Calculations on the (010) surface of strontianite (SrCO3) [Pnma] (10.3 Å film) with DFT (PBE) yield an average nearest-neighbor distance of 1.536 Å, a slab thickness between the outermost nuclei of 9.775 Å and a minimum atomic pair distance r$_{min}$ of 1.262 Å.
Calculations on a trigonal Ga$_2$NP(11$\bar{2}$0) slab [P3m1] (film thickness 3.5 Å) with DFT (PBEsol) yield an average nearest-neighbor distance of 1.940 Å, a slab thickness between the outermost nuclei of 2.731 Å and a minimum atomic pair distance r$_{min}$ of 1.824 Å.
Calculations on a clinopyroxene MgGeO$_3$(001) slab [C2/c] (film thickness 10.3 Å) with DFT (PBE) yield an average nearest-neighbor distance of 1.806 Å, a slab thickness between the outermost nuclei of 9.084 Å and a minimum atomic pair distance r$_{min}$ of 1.704 Å.
With DFT (PBE), we obtain for an orthorhombic MoSi$_2$C$_3$(010) slab [Imm2] (film thickness 4.8 Å) an average nearest-neighbor distance of 1.825 Å, a slab thickness between the outermost nuclei of 3.371 Å and a minimum atomic pair distance r$_{min}$ of 1.767 Å.
With DFT (PBE), we obtain for a rhombohedral InAlZnO$_4$(11$\bar{2}$0) slab [R3m] (film thickness 8.2 Å) an average nearest-neighbor distance of 1.924 Å, a slab thickness between the outermost nuclei of 6.854 Å and a minimum atomic pair distance r$_{min}$ of 1.783 Å.
Calculations on a trigonal CdSn$_2$Te$_3$(10$\bar{1}$0) slab [P$\bar{3}$m1] (film thickness 7.8 Å) with DFT (PBE) yield an average nearest-neighbor distance of 2.934 Å, a slab thickness between the outermost nuclei of 6.283 Å and a minimum atomic pair distance r$_{min}$ of 2.826 Å.
With DFT (PBE), we obtain for a tetragonal Ti$_2$CrN$_3$(110) slab [I4/mmm] (film thickness 6.3 Å) an average nearest-neighbor distance of 2.031 Å, a slab thickness between the outermost nuclei of 4.329 Å and a minimum atomic pair distance r$_{min}$ of 1.981 Å.
With DFT (PBE), we obtain for a monoclinic Co$_2$Cu(001) slab [C2/m] (film thickness 11.3 Å) an average nearest-neighbor distance of 2.425 Å, a slab thickness between the outermost nuclei of 9.507 Å and a minimum atomic pair distance r$_{min}$ of 2.363 Å.
Calculations on an orthorhombic MnNiP(010) slab [Pnma] (film thickness 5.2 Å) with DFT (PBE) yield an average nearest-neighbor distance of 2.267 Å, a slab thickness between the outermost nuclei of 3.703 Å and a minimum atomic pair distance r$_{min}$ of 2.178 Å.
With DFT (PBE), we obtain for the (11-20) surface of GaAlAsSb [P3m1] (10.6 Å film) an average nearest-neighbor distance of 2.538 Å, a slab thickness between the outermost nuclei of 9.326 Å and a minimum atomic pair distance r$_{min}$ of 2.419 Å.
Calculations on a (100) film of CaSi (about 11 Å thick, with Y for the outermost Ca) with DFT (PBEsol) yield an average nearest-neighbor distance of 2.711 Å, a thickness d from the bottommost to the topmost atom of 8.794 Å and a nearest-neighbor distance between a substituted site and the rest of the film of 2.910 Å.
With PBE+D3(BJ), we obtain for a sheet of monoclinic InSe [C2/m] (number of layers: 1) an average nearest-neighbor distance of 2.665 Å, a thickness d from the bottommost to the topmost atom of 3.427 Å, an a-axis lattice constant of 4.031 Å and a b lattice parameter of 11.09 Å.
With DFT (PBEsol), we obtain for an orthorhombic Ni$_2$Cu$_3$(001) slab [Immm] (film thickness 12.4 Å) an average nearest-neighbor distance of 2.457 Å, a slab thickness between the outermost nuclei of 11.08 Å and a minimum atomic pair distance r$_{min}$ of 2.433 Å.
Calculations on a monoclinic NbCr$_3$C$_4$(100) slab [C2/m] (film thickness 9.6 Å) with DFT (PBE) yield an average nearest-neighbor distance of 1.935 Å, a slab thickness between the outermost nuclei of 8.935 Å and a minimum atomic pair distance r$_{min}$ of 1.756 Å.
Calculations on an orthorhombic TiTa$_2$NbO$_8$(010) slab [Imm2] (film thickness 10.3 Å) with DFT (PBEsol) yield an average nearest-neighbor distance of 1.935 Å, a slab thickness between the outermost nuclei of 9.473 Å and a minimum atomic pair distance r$_{min}$ of 1.818 Å.
With DFT (PBE), we obtain for the (010) surface of PtCu2 [Immm] (9.2 Å film) an average nearest-neighbor distance of 2.593 Å, a slab thickness between the outermost nuclei of 7.355 Å and a minimum atomic pair distance r$_{min}$ of 2.569 Å.
Calculations on a (101) film of PtS (about 9 Å thick, with Te for the outermost S) with DFT (PBEsol) yield an average nearest-neighbor distance of 2.322 Å, a thickness d from the bottommost to the topmost atom of 8.560 Å and a nearest-neighbor distance between a substituted site and the rest of the film of 2.532 Å.
Calculations on the (010) surface of Ta2Nb2CN3 [C2/m] (6.0 Å film) with DFT (PBEsol) yield an average nearest-neighbor distance of 2.066 Å, a slab thickness between the outermost nuclei of 4.642 Å and a minimum atomic pair distance r$_{min}$ of 1.994 Å.
With PBE+D3(BJ), we obtain for a sheet of monoclinic MoSTe [Cm] (2L) an average nearest-neighbor distance of 2.502 Å, a thickness d from the bottommost to the topmost atom of 10.43 Å and an avg. interlayer spacing of 6.703 Å.
Calculations on a rhombohedral AlInO$_3$(11$\bar{2}$0) slab [R3c] (film thickness 7.7 Å) with r2SCAN meta-GGA yield an average nearest-neighbor distance of 1.900 Å, a slab thickness between the outermost nuclei of 6.982 Å and a minimum atomic pair distance r$_{min}$ of 1.795 Å.
Calculations on the (100) surface of Ti2Mo5 [C2/m] (9.8 Å film) with DFT (PBEsol) yield an average nearest-neighbor distance of 2.629 Å, a slab thickness between the outermost nuclei of 8.685 Å and a minimum atomic pair distance r$_{min}$ of 2.574 Å.
With r2SCAN meta-GGA, we obtain for a wurtzite InN(11$\bar{2}$0) slab [P6$_3$mc] (film thickness 5.4 Å) an average nearest-neighbor distance of 2.097 Å, a slab thickness between the outermost nuclei of 3.626 Å and a minimum atomic pair distance r$_{min}$ of 2.069 Å.
With DFT (PBEsol), we obtain for an orthorhombic HfZr$_2$Ni$_3$Al$_3$(010) slab [Amm2] (film thickness 17.7 Å) an average nearest-neighbor distance of 2.533 Å, a slab thickness between the outermost nuclei of 16.37 Å and a minimum atomic pair distance r$_{min}$ of 2.418 Å.
With PBE+D3(BJ), we obtain for a sheet of monoclinic W$_2$MoS$_6$ [Cm] (2L) an average nearest-neighbor distance of 2.405 Å, a thickness d from the bottommost to the topmost atom of 9.203 Å and an avg. interlayer spacing of 6.053 Å.